non-crystalline In–Ga–Zn oxide with [In]:[Ga]:[Zn] = 1:2:1, O atom (of a hydroxyl; neighbours Ga at 1.85 Å (which has 4 O), In at 2.11 Å (6 O); H at 1.003 Å; 1.0 Å from the defect) at interstitial H (charge +1; as a hydroxyl; nearest metals Ga at 2.5 Å, Ga at 2.5 Å, In at 2.6 Å, Ga at 2.9 Å and Ga at 3.3 Å) by LAK on r2SCAN geometries (remark: such values missed their lab check; a learned potential made the glass) -> quadrupole coupling C_Q of ¹⁷O 5.32 MHz, field-gradient asymmetry η 0.80
ZrPdSi in No. 62, r2SCAN structure, axes b < a < c by PBEsol + Boltzmann transport with a constant mean free path (remark: not checked against measurements) -> transverse orbital magnetoresistance Δρ/ρ (averaged over three axes, with field times mean free path at 100 T nm) 4.3 %, transverse orbital magnetoresistance Δρ/ρ (averaged over three axes, with field times mean free path at 1000 T nm) 130 %, longitudinal orbital magnetoresistance Δρ/ρ (averaged over three axes, with field times mean free path at 100 T nm) 1.2 %, longitudinal orbital magnetoresistance Δρ/ρ (averaged over three axes, with field times mean free path at 1000 T nm) 16 %